1. V5Ge (space group Cmmm): MACE-MPA-0 (machine-learned potential) lowest optical phonon frequency at Γ (imaginary shown as negative) 118.8 cm^-1
2. SrCaSn2O6 (space group Pmc21), on the lattice of SrCaPb2O6: r2SCAN lowest optical phonon frequency at Γ (imaginary shown as negative) 89.68 cm^-1, one-third of the trace of the high-frequency dielectric tensor 4.318, zero-frequency electronic refractive index (directional average) 2.078
3. V2O (space group P-3m1): PBEsol lowest optical phonon frequency at Γ (imaginary shown as negative) 100.5 cm^-1
4. ScIn2N3 (space group P3m1): PET-MAD-S 1.6 (machine-learned potential) lowest optical phonon frequency at Γ (imaginary shown as negative) 74.23 cm^-1
5. Ta2WC2Si (space group I4mm): PBEsol lowest optical phonon frequency at Γ (imaginary shown as negative) 90.66 cm^-1
6. TaPd5 (space group Cmmm), +2.4% biaxial strain in the (010) plane, other dimensions held: HSE06 lowest optical phonon frequency at Γ (imaginary shown as negative) 66.69 cm^-1
7. MgGaAlSeS2Te (space group P1), -0.8% (001) biaxial strain: r2SCAN lowest optical phonon frequency at Γ (imaginary shown as negative) 74.70 cm^-1, one-third of the trace of the high-frequency dielectric tensor 5.387, zero-frequency electronic refractive index (directional average) 2.321
8. K2ZnZrS4 (space group P2/m): PET-MAD-S 1.6 (machine-learned potential) lowest optical phonon frequency at Γ (imaginary shown as negative) 30.02 cm^-1
9. Ta3Nb3CN2 (space group P3m1): PET-OMAD-S (machine-learned potential) lowest optical phonon frequency at Γ (imaginary shown as negative) 44.28 cm^-1
10. Nb3CrC4 (space group Pm-3m), +1% (001) biaxial strain: PBEsol lowest optical phonon frequency at Γ (imaginary shown as negative) 166.4 cm^-1
11. Ga4Al3P3Sb4 (space group R3m), under +4.5% shear between [0001] and [1-100]: r2SCAN lowest optical phonon frequency at Γ (imaginary shown as negative) 31.30 cm^-1
12. K2NaInI4 (space group P2/m), ε_[010] = +0.75%, uniaxial: r2SCAN lowest optical phonon frequency at Γ (imaginary shown as negative) 27.61 cm^-1, one-third of the trace of the high-frequency dielectric tensor 3.466, zero-frequency electronic refractive index (directional average) 1.862